crystal	theory	remark	result
AlGaAs (62.5% Al)/In0.5Ga0.5As0.125P0.875 heterojunction, (001) orientation, at the in-plane lattice constant of GaAs	HSE06 + SOC	-	conduction band step from the first layer to the second layer -0.233 eV; valence band step from the second layer to the first layer 0.061 eV; computed Eg(first layer) 1.955 eV; computed Eg(second layer) 1.783 eV
Au(001) on a rutile-structured SiO2(110) substrate	r2SCAN+rVV10	-	interfacial separation 2.08 Å
amorphous Si0.9Be0.1O1.9 on 4H-SiC	r2SCAN with hybrid band edges	a learned potential made the glass; this method failed a lab check: barrier for electrons	electron injection barrier 2.907 eV
film of KNbO3(010) (Amm2) on HfO2(110) (Fm-3m)	r2SCAN+rVV10 with HSE06 band edges	-	valence band step from the substrate to the film -0.84 eV; conduction band step from the substrate to the film -2.98 eV
YGa on 6H-SiC(000-1)	r2SCAN with HSE06 band edges	this method failed its lab check	electron barrier height 1.57 eV; hole barrier height 1.34 eV
SrGa4(112) (I4/mmm) deposited on Al2O3(100) (C2/m)	r2SCAN+rVV10 with HSE06 band edges	this method failed a lab check: a barrier's change between two metals on one substrate	electron barrier height 1.85 eV; hole barrier height 4.78 eV
film of TmOI(001) (P4/nmm) on BaMoO4(001) (I4_1/a)	r2SCAN+rVV10 with HSE06 band edges	4f levels left out	valence band step from the substrate to the film 1.16 eV; conduction band step from the substrate to the film -0.35 eV
Cmc21 Y3GaO6(110) on Fm-3m MnS(100)	r2SCAN+rVV10 with HSE06 band edges	-	valence band step from the substrate to the film -2.62 eV; conduction band step from the substrate to the film 0.00 eV